Calculated properties

DFT-HSE06 gives an O vacancy with added SH near the interface of amorphous SiO2 on amorphous InGaZnO4 (0.8 Å into the amorphous InGaZnO4 from interface 1) (remark: one site in one model; the passivant doesn't stay bonded at the defect) a net spin moment (charge state +5) of 0.00 μB.
PBEsol ΔSCF on r2SCAN+rVV10 geometries predicts that a surface Hf atom (bonded to 7 O; 2.0 Å below the adsorbate-free surface's top heavy atom) beside intact adsorbed Hf(NMe2)4 on hydroxylated monoclinic HfO2(-111), with 2.3 terminal OH, 2.3 bridging OH and 2.3 H2O per nm² (coverage 0.76 per nm²) (remark: its lab check passed, but had no case like this; its calibration, in a metal, may not carry over; at best metastable, as a reacted form is lower; a bond of the surface opens; less sure for a transition metal in a compound) has a core-level Hf 4f7/2 binding energy (from the vacuum level of the adsorbate-free surface, calibrated to one measured line) of 20.71 eV.